Computed values

optB86b-vdW predicts that CsK4ClI4 [Immm] (remark: doubtful: it includes the strain energy of another functional's geometry) has an energy of mixing from Cs5ClI4 and K5ClI4 in the Immm structure of 7.713 meV/atom.
MACE-MPA-0 (machine-learned potential) predicts that K3Cs2ClI4 [Immm, no. 71] (remark: doubtful: the cell and its end members may not have kept one structure) has an energy of mixing from Cs5ClI4 and K5ClI4 in the Immm structure of 10.21 meV/atom.